At the HSE06 hybrid DFT level, an N dangling bond (backed by two Si) with S in place of the N near the interface of SiO2 on Si3N4 (z = 4.4 Å into amorphous Si3N4, with z = 0 at interface 1) (remark: one site in one model; a metastable level; the glass itself may hold the carrier; this method missed its lab check) shows a (+2/+1) charge transition level above the VBM of amorphous Si3N4 of 0.24 eV and a (+1/0) charge transition level above the VBM of amorphous Si3N4 of 0.22 eV.